DFT results

MS-PBEl predicts that the (10-10) face of NaGeSb (No. 186) (13.9 Å slab) (remark: doubtful: it includes the strain energy of another functional's geometry) has an E$_{surf}$ of 0.63 J/m^2.
DFT (PBEsol) gives the (11-20) face of RuCoNi$_2$ (No. 187) (3.8 Å slab) an E$_{surf}$ of 2.87 J/m^2.
r2SCAN meta-GGA predicts that the (10-10) surface of Bi2AsSe (R-3m) (10.6 Å film) has an E$_{surf}$ of 0.17 J/m^2.
BLYP gives the (100) surface of TaIr5 (Cmmm) (7.7 Å film) (remark: doubtful: it includes the strain energy of another functional's geometry) an E$_{surf}$ of 2.76 J/m^2.